Calculated properties

Crystal	System	Theory	Remark	Result
porous organosilicate glass (SiCOH) with a CH3:Si ratio of 2:3 (Si₂₇C₁₈O₄₅H₅₄ model)	reaction Si-CH3 + CH3OH → Si-OCH3 + CH4 of one molecule with one Si-CH3 bond, attack at the Si of one SiO3C1 unit, 1.85 Å bond picked for low final-state energy, leaving C attached to 3 H and 1 Si at 111°, 111° and 112° to this bond	r²SCAN on r²SCAN+rVV10 geometries	barely checked against measurements; the glass is a bond-switching model; probably about 0.2 eV too low, to judge by coupled cluster on molecules	ETS (vs. free gas + empty glass) 2.06 eV; activation energy relative to the molecule's lowest-energy state next to the bond 2.30 eV
amorphous La2Hf2O7	reaction La-O + NH3 → La-NH2 + H-O of one molecule with one La-O bond, at one 2.55 Å bond picked as typical, with the attacked La bonded to 8 O, and the leaving O to 1 Hf and 3 La at angles of 101°, 111° and 115° to the bond	r²SCAN+rVV10	barely checked against measurements; a learned potential made the glass; other bonds change too; probably about 0.2 eV too low, to judge by coupled cluster on molecules; the search is unsure in glasses with a metal; the attacked bond doesn't fully break; includes a lasting rearrangement of the glass; a higher saddle may lie on the way	ETS (vs. free gas + empty glass) 1.67 eV
α-cristobalite SiO₂(101) surface with 4.9 single silanol groups/nm²	reaction O-SiH(NMe2)2* + OH → O-SiH(NMe2)(OH)* + NMe2 (ligand's substitution by a radical; following O-H* + SiH(NMe2)3 → O-SiH(NMe2)2* + HNMe2; the grafted Si is bonded to one O of the surface), A_cell = 1.63 nm²	rev-vdW-DF2//r²SCAN+rVV10	not checked against measurements; a higher saddle may lie on the way	TS energy relative to isolated reactants -1.76 eV; activation barrier for the reverse reaction, starting from the adsorbed products 0.46 eV; effective barrier with desorption included (largest climb from any state to a later one along the reaction path) 0.72 eV
GeS₂ with an amorphous structure	reaction Ge-S + HBr → Ge-Br + H-S of one molecule with one Ge-S bond, one scissile bond of 2.21 Å selected for a low-lying transition state, with 4 S around the target Ge and 2 Ge around the leaving S, whose other bond is at 99° to it	r²SCAN on r²SCAN+rVV10 geometries	barely checked against measurements; a learned potential made the glass; probably about 0.2 eV too low, to judge by coupled cluster on molecules; the attacked bond doesn't fully break	ETS (vs. free gas + empty glass) 0.31 eV; activation energy relative to the molecule's lowest-energy state next to the bond 0.46 eV
Al₃O₃N with an amorphous structure	reaction Al-N + H2 → Al-H + H-N of one molecule with one Al-N bond, at one 2.04 Å Al–N bond selected for a low transition-state energy, attacked Al coordinated by 1 O and 3 N, leaving N by 4 Al at 107°, 110° and 112° to that bond	rev-vdW-DF2 on r²SCAN+rVV10 geometries	barely checked against measurements; a learned potential made the glass; other bonds change too; probably about 0.2 eV too low, to judge by coupled cluster on molecules; the search is unsure in glasses with a metal	ETS (vs. free gas + empty glass) 1.31 eV; activation energy relative to the molecule's lowest-energy state next to the bond 0.58 eV
InGaZnO₄ with an amorphous structure	reaction Ga-O + H2O → Ga-OH + H-O of one molecule with one Ga-O bond, representative Ga–O bond of 1.87 Å, attacked Ga 5-coordinated by O, leaving O bonded to 1 Ga, 2 Zn and 1 In at 103°, 106° and 131° to the bond	rev-vdW-DF2 on r²SCAN+rVV10 geometries	barely checked against measurements; a learned potential made the glass; other bonds change too; probably about 0.2 eV too low, to judge by coupled cluster on molecules; the search is unsure in glasses with a metal; the attacked bond doesn't fully break	ETS (vs. free gas + empty glass) 1.24 eV
non-crystalline SiOₓ of composition x = 1.75 (Si₄₀O₇₀ cell)	reaction Si-O + H2 → Si-H + H-O of one molecule with one Si-O bond, at a typical Si–O–Si linkage of 123°, breaking bond 1.61 Å, target Si bonded to 4 O, leaving O to 2 Si	r²SCAN+rVV10	barely checked against measurements; the glass is a bond-switching model; probably about 0.2 eV too low, to judge by coupled cluster on molecules; the highest of 2 saddles	ETS (vs. free gas + empty glass) 2.74 eV; activation energy relative to the molecule's lowest-energy state next to the bond 2.83 eV
GeSe₂ with an amorphous structure	reaction Se-Se + CH3OH → Se-OCH3 + H-Se of one molecule with one Se-Se bond, single bond picked as typical, 2.34 Å, attacked Se with Se/Ge neighbour counts 1/1, leaving Se with Se/Ge counts 1/1, angle 98° to the bond	r²SCAN+rVV10	barely checked against measurements; a learned potential made the glass; other bonds change too; probably about 0.2 eV too low, to judge by coupled cluster on molecules; counted from a lower form of the glass	ETS (vs. free gas + empty glass) 1.75 eV
SiOCN (amorphous, 11 at% H, model formula Si₄₀O₄₀N₁₈C₁₀H₁₄)	reaction Si-N + H2S → Si-SH + H-N of one molecule with one Si-N bond, one representative bond, length 1.81 Å, reacting Si center with 2 O and 2 N neighbors, departing N with 3 Si at 106° and 127° relative to the bond	r²SCAN+rVV10	barely checked against measurements; the glass is a bond-switching model; probably about 0.2 eV too low, to judge by coupled cluster on molecules	ETS (vs. free gas + empty glass) 2.06 eV; activation energy relative to the molecule's lowest-energy state next to the bond 2.46 eV
Si(100)-(2×1), with one H on each dimer atom	etch step (*Si)2SiI2 + I(g) → (*Si)SiI3 + *Si• (I• breaking the Si-Si back bond; once the site has reacted with 1 HI), 1.18 nm² cell	rev-vdW-DF2//r²SCAN+rVV10	r2SCAN+rVV10 missed its lab check on barriers; a barrierless path may exist; a structure isn't fully relaxed; its electronic state is in doubt; semilocal DFT tends to lower or remove radicals' barriers; without the halogen atom's spin-orbit coupling	transition state energy with respect to the separated reactants -0.59 eV
Hf₂Si₂O₅N₂ with an amorphous structure	reaction Hf-O + H2 → Hf-H + H-O of one molecule with one Hf-O bond, at one 1.96 Å bond picked for a low transition state, with the attacked Hf bonded to 4 O and 2 N, and the leaving O to 1 Si and 1 Hf at an angle of 131° to the bond	r²SCAN+rVV10	barely checked against measurements; a learned potential made the glass; probably about 0.2 eV too low, to judge by coupled cluster on molecules; the search is unsure in glasses with a metal; the attacked bond doesn't fully break	ETS (vs. free gas + empty glass) 0.97 eV; activation energy relative to the molecule's lowest-energy state next to the bond 0.73 eV
ZnSnO₃ with an amorphous structure	reaction Zn-O + NH3 → Zn-NH2 + H-O of one molecule with one Zn-O bond, minimum from a search over such bonds	r²SCAN on r²SCAN+rVV10 geometries	barely checked against measurements; a learned potential made the glass; probably about 0.2 eV too low, to judge by coupled cluster on molecules; the search is unsure in glasses with a metal; the energy may include a settling of the glass; a higher saddle may lie on the way	ETS (vs. free gas + empty glass) 0.99 eV
amorphous HfAl2O5	reaction Al-O + H2 → Al-H + H-O of one molecule with one Al-O bond, lowest found in a search over such bonds	PBE0-D3(BJ) on r²SCAN+rVV10 geometries	barely checked against measurements; a learned potential made the glass; probably about 0.2 eV too low, to judge by coupled cluster on molecules; the search is unsure in glasses with a metal; includes a lasting rearrangement of the glass	ETS (vs. free gas + empty glass) 0.63 eV
Nb₂O₅ with an amorphous structure	reaction Nb-O + CH3OH → Nb-OCH3 + H-O of one molecule with one Nb-O bond, for one 1.8 Å Nb–O bond selected for low product energy, attacked Nb coordinated by 5 O, leaving O by 2 Nb, Nb–O–Nb angle 142°	r²SCAN on r²SCAN+rVV10 geometries	barely checked against measurements; a learned potential made the glass; other bonds change too; probably about 0.2 eV too low, to judge by coupled cluster on molecules; the search is unsure in glasses with a metal; the attacked bond doesn't fully break	ETS (vs. free gas + empty glass) 0.87 eV; activation energy relative to the molecule's lowest-energy state next to the bond 0.91 eV
As₂Se₃ with an amorphous structure	reaction As-Se + HF → As-F + H-Se of one molecule with one As-Se bond, one scissile bond of 2.49 Å selected for a low-lying transition state, with 3 Se around the target As and 2 As around the leaving Se, whose other bond is at 90° to it	r²SCAN on r²SCAN+rVV10 geometries	barely checked against measurements; a learned potential made the glass; probably about 0.2 eV too low, to judge by coupled cluster on molecules	ETS (vs. free gas + empty glass) 0.63 eV; activation energy relative to the molecule's lowest-energy state next to the bond 0.82 eV
amorphous organosilica (SiCOH) with a quarter of its siloxane linkages replaced by Si-CH₂-Si (represented by Si₃₂C₁₆O₄₈H₃₂)	reaction Si-O + H2S → Si-SH + H-O of one molecule with one Si-O bond, averaged over 3 representative bonds	r²SCAN on r²SCAN+rVV10 geometries	barely checked against measurements; the glass is a bond-switching model; probably about 0.2 eV too low, to judge by coupled cluster on molecules; at some sites the attacked bond doesn't fully break	ETS (vs. free gas + empty glass) 2.57 eV; activation energy relative to the molecule's lowest-energy state next to the bond 2.52 eV
amorphous SiCN:H dielectric whose H atomic fraction is 21% (represented by Si₄₆N₃₂C₂₆H₂₈)	reaction Si-N + H2 → Si-H + H-N of one molecule with one Si-N bond, one site selected as typical, initial bond length 1.81 Å, attacked Si linked to 3 N and 1 C, leaving-group N to 3 Si at 113° and 121° to the bond being broken	PBE0-D3(BJ) on r²SCAN+rVV10 geometries	barely checked against measurements; the glass is a bond-switching model; other bonds change too; this glass's gap and easiest reactions may be those of defects; probably about 0.2 eV too low, to judge by coupled cluster on molecules	ETS (vs. free gas + empty glass) 2.31 eV; activation energy relative to the molecule's lowest-energy state next to the bond 1.85 eV
ZrSiO₄ with an amorphous structure	reaction Si-O + NH3 → Si-NH2 + H-O of one molecule with one Si-O bond, averaged over 3 representative bonds	PBE0-D3(BJ) on r²SCAN+rVV10 geometries	barely checked against measurements; a learned potential made the glass; probably about 0.2 eV too low, to judge by coupled cluster on molecules; the search is unsure in glasses with a metal; at some sites a higher saddle may lie on the way	ETS (vs. free gas + empty glass) 2.07 eV
silicon-rich amorphous SiN:H containing 13 at.% hydrogen (modeled as Si₅₂N₅₆H₁₆)	reaction Si-H + HCl → Si-Cl + H2 of one molecule with one Si-H bond, averaged over 3 representative bonds	r²SCAN on r²SCAN+rVV10 geometries	barely checked against measurements; the glass is a bond-switching model; probably about 0.2 eV too low, to judge by coupled cluster on molecules; many such bonds gave no path; at some sites a higher saddle may lie on the way	ETS (vs. free gas + empty glass) 1.71 eV; activation energy relative to the molecule's lowest-energy state next to the bond 1.41 eV
H-terminated Ge(111) with one H per top-layer Ge atom	etch step I(g) → I (on its neighbour Ge), with the surface's Ge-Ge parted (the first reaction of I• near the Ge-Ge back bond of (*Ge)GeI3; once the site has reacted with 2 HI), 1.25 nm² slab cell	HSE06-D3(BJ)//r²SCAN+rVV10	this method missed its lab check on barriers; a barrierless path may exist; another bond may react more easily; its electronic state is in doubt; semilocal DFT tends to lower or remove radicals' barriers; without the halogen atom's spin-orbit coupling	transition state energy with respect to the separated reactants -0.48 eV
La₂Si₂O₇ with an amorphous structure	reaction Si-O + NH3 → Si-NH2 + H-O of one molecule with one Si-O bond, at a representative 1.71 Å Si–O bond, with the attacked Si coordinated by 4 O, and the leaving O by 2 Si and 1 La at 88° and 127° to that bond	PBE0-D3(BJ) on r²SCAN+rVV10 geometries	barely checked against measurements; a learned potential made the glass; other bonds change too; probably about 0.2 eV too low, to judge by coupled cluster on molecules; the search is unsure in glasses with a metal; the highest of 2 saddles; includes a lasting rearrangement of the glass; a higher saddle may lie on the way	ETS (vs. free gas + empty glass) 2.16 eV
borophosphosilicate glass with three B and two P to 14 Si (modelled as Si28B6P4O75)	reaction B-O + H2S → B-SH + H-O of one molecule with one B-O bond, at one 1.38 Å bond picked as typical, with the attacked B bonded to 3 O, and the leaving O to 1 B and 1 P at an angle of 142° to the bond	r²SCAN+rVV10	barely checked against measurements; the glass is a bond-switching model; probably about 0.2 eV too low, to judge by coupled cluster on molecules	ETS (vs. free gas + empty glass) 1.78 eV; activation energy relative to the molecule's lowest-energy state next to the bond 1.93 eV
amorphous Na2Si2O5	reaction Na-O + NH3 → Na-NH2 + H-O of one molecule with one Na-O bond, at one 2.2 Å bond picked for a low transition state and for a low product, with the attacked Na bonded to 3 O, and the leaving O to 1 Si and 2 Na at angles of 87° and 145° to the bond	PBE0-D3(BJ) on r²SCAN+rVV10 geometries	barely checked against measurements; a learned potential made the glass; other bonds change too; probably about 0.2 eV too low, to judge by coupled cluster on molecules; the search is unsure in glasses with a metal; includes a lasting rearrangement of the glass	ETS (vs. free gas + empty glass) 0.39 eV
organosilicate glass (SiCOH) with one methyl group to three Si (modelled as Si30C10O55H30)	reaction Si-O + H2S → Si-SH + H-O of one molecule with one Si-O bond, at one 1.6 Å bond picked as typical, with the attacked Si bonded to 4 O, and the leaving O to 2 Si at an angle of 145° to the bond	rev-vdW-DF2 on r²SCAN+rVV10 geometries	barely checked against measurements; the glass is a bond-switching model; probably about 0.2 eV too low, to judge by coupled cluster on molecules	ETS (vs. free gas + empty glass) 2.40 eV; activation energy relative to the molecule's lowest-energy state next to the bond 2.69 eV